First-principles data

formula  case  theory  remark  theoretical gap between occupied and unoccupied bands of the doped supercell at the sampled k-points [eV]
2H-MoSe2 (P63/mmc) with N on 1% of the Se sites (3.2×10²⁰ cm⁻³)  bulk layered crystal, periodic array of neutral dopants, at the undoped r2SCAN+rVV10 lattice, no spin-orbit coupling  r2SCAN on r2SCAN+rVV10 geometries  not checked against measurements; its carriers are neither clearly free nor bound  0.044